First-principles data

Task: estimate the r2SCAN result for NaLaOsH6 [F-43m].
Answer: calculated bandgap 2.9 eV

Task: estimate the r2SCAN+SOC result for orthorhombic Zr2PtSi2 [Immm, no. 71].
Answer: calculated bandgap 0.0 eV

Q: What does DD-PBE0 give for monoclinic SnGeSeTe [P21/m, no. 11] (+1% uniaxial strain along [010]) (remark: doubtful: the step to a band edge, which was taken from another method's bands, may not hold here)?
A: The calculated bandgap is 0.6 eV.

Task: estimate the optB86b-vdW result for tetragonal Sr2FeO2Cl2 [I4/mmm, no. 139].
Answer: calculated bandgap 0.0 eV